Formula  Symmetry  System  Theory  Remark  Result
triclinic Y₃CuSnSeS₆  P1  dopants close together  OFR2  doubtful: it includes the strain energy of another functional's geometry  interaction energy of the pair (negative for attraction) -0.160 eV
hexagonal ScAuSi  P6̄m2  -  HSE06 hybrid DFT  -  density of states within about 0.2 eV of the Fermi level 0.180 states/eV per atom
orthorhombic zinc silicon nitride  -  Co-on-Zn substitution (Co_Zn), 1/8 substitution  HSE06 hybrid DFT  -  lattice constant a 5.239 Å; lattice constant b 6.269 Å; lattice constant c 5.016 Å; mean distance from the doped site to its 4 nearest neighbours 2.049 Å; change in volume per atom 0.010 %
ZrTiTe4  P2/m  Ca substituting for Ti, 1 in 4  HSE06 hybrid DFT  -  density of states within about 0.4 eV of the Fermi level 0.231 states/eV per atom
hexagonal IrZnIn₂  P6₃/mmc  -  HSE06 hybrid DFT  -  density of states within about 0.2 eV of the Fermi level 0.187 states/eV per atom
tetragonal NbVMo₆  P4/mmm  Ti-on-Mo substitution (Ti_Mo) (site 2 of 3), 1/24 substitution  OFR2  doubtful: it includes the strain energy of another functional's geometry  substitution energy -0.25 eV
Y6C2NTe3  C2/m  (010) surface, 16.9 Å film  GGA-PBEsol  -  work function 3.32 eV
cubic ScAgZn₂  Fm3̄m  neutral Sc-on-Ag antisite (Sc_Ag), 32-atom supercell, referenced to the pure elements  HSE06 hybrid DFT  doubtful: it includes the strain energy of another functional's geometry  formation energy 0.18 eV
tetragonal AgZn₄ (001) surface  I4/mmm  t_film = 9.6 Å  GGA-PBEsol  doubtful  work function 4.37 eV
monoclinic Rb₂MgZn₂Se₄ (010) surface  C2/m  t_film = 4.0 Å  HISS  -  electron affinity 2.32 eV
Mg₂Cr₂O₇  -  (110) slab, ~15 Å thick, indexed on the ordered crystal's axes, outermost O replaced by Se  r2SCAN meta-GGA  -  electron affinity 5.54 eV
orthorhombic VPt₂Pd₆ (100) surface  Fmmm  t_film = 3.8 Å  r²SCAN+SOC  doubtful  density of states within about 0.2 eV of the Fermi level 0.879 states/eV per atom
Pb8Sn2S5Se5  P-1  Sb substituting for Sn, 1 in 4  r2SCAN meta-GGA  doubtful  substitution energy 1.10 eV
MnPt2Se6  -  P substituting for Se (next to 1 Mn and 2 Pt) in a sheet, 1 in 18  r²SCAN+rVV10  doubtful  electron affinity 5.29 eV
orthorhombic Y₅Ru₂Ga  Fmmm  Zn-on-Ga substitution (Zn_Ga), 1/4 substitution  r²SCAN+SOC  -  density of states within about 0.4 eV of the Fermi level 0.706 states/eV per atom
rhombohedral MgTi₄S₈  R3̄m  -  r2SCAN meta-GGA  -  density of states within about 0.4 eV of the Fermi level 0.497 states/eV per atom
rhombohedral CuFeSb  R3m  Mn-on-Cu substitution (Mn_Cu) (8-fold site), 1/8 substitution  r2SCAN meta-GGA  -  density of states within about 0.4 eV of the Fermi level 0.447 states/eV per atom; spin polarisation near the Fermi level -11.52 %; net spin moment of the cell 25.08 μB; largest spin moment on one atom 3.883 μB
rhombohedral ScZr₃Ru₄ (101̄0) surface  R3̄m  t_film = 5.3 Å  GGA-PBEsol  -  density of states within about 0.2 eV of the Fermi level 0.850 states/eV per atom
tetragonal HfGeS  P4/nmm  Ga-on-Ge substitution (Ga_Ge), 1/8 substitution  SevenNet-l3i5 (machine-learned potential)  -  substitution energy 0.03 eV
CaAg2In  P63/mmc  (10-10) surface, 4.1 Å film  SOGGA  doubtful  work function 3.27 eV
CsNiBr3  P63/mmc  (11-20) surface, 7.4 Å film  r2SCAN meta-GGA  -  net magnetic moment 0.40 μB per atom
orthorhombic Mg₂Cd₃S₄Se  Imm2  -  PET-OMat-S (machine-learned potential)  -  lowest optical phonon at the zone centre (negative if imaginary) 40.07 cm⁻¹
monoclinic LiSnBr₃  P2₁/m  -  optB88-vdW  doubtful: it includes the strain energy of another functional's geometry  formation energy -1.35 eV per atom
cubic GdIr₂  Fd3̄m  Lu-on-Gd substitution (Lu_Gd), 1/8 substitution  r2SCAN meta-GGA  -  substitution energy -0.09 eV
HfGe2Si3N8  C2/m  In substituting for Si (6-fold site), 1 in 6  HSE06 hybrid DFT  doubtful  computed widest gap near the Fermi level 1.624 eV; net spin moment of the cell 1 μB; largest spin moment on one atom 0.199 μB
orthorhombic MnAl₂ (010) surface  Fddd  t_film = 3.9 Å  DFT-LDA  -  work function 4.55 eV
Ta2AuAl  P4mm  (110) surface, 6.0 Å film  GGA-PBEsol  -  surface energy 2.09 J/m²
CsCo2P2  I4/mmm  (100) surface, 7.3 Å film  r2SCAN meta-GGA  -  work function 3.74 eV
NbMoS3Se  P1  Cl substituting for Se, 1 in 6  r²SCAN+D3(BJ)  -  lattice constant a 3.285 Å; lattice constant b 5.697 Å; lattice constant c 6.386 Å; mean distance from the doped site to its 3 nearest neighbours 2.515 Å; change in volume per atom -0.407 %
trigonal TaW₃MoN₅  P3m1  O-on-N substitution (O_N) (site 1 of 5), 1/20 substitution  GGA-PBEsol  -  substitution energy 0.17 eV
trigonal Au₄AgCu₂Sn₅  P3m1  neutral Ag-on-Sn antisite (Ag_Sn) (site 5 of 5), supercell size: 36 atoms  HSE06 hybrid DFT  -  density of states within about 0.4 eV of the Fermi level 0.312 states/eV per atom
cubic CoV (110) surface  Pm3̄m  t_film = 6.1 Å  optB88-vdW  -  net magnetic moment 0.35 μB per atom